Simulation summary

uncovered (111) face of iridium, Cl atom (bonded to 3 Ir of the surface; one of 2 alike) of the adsorbed product of the step SiH2Cl* → SiH2* + Cl* (earlier: SiH2Cl2 dissociates at its bond to Cl), at a coverage of 0.98/nm²
functional: r2SCAN+rVV10
remark: one H had left the Si atom beforehand, which the equation doesn't show; the product may have lower forms
shortest Cl–Ir bond length to the surface: 2.48 Å
max. Cl-Ir bond length (adsorbate-substrate): 2.54 Å
vertical position with respect to the top non-H surface atom prior to adsorption: 1.9 Å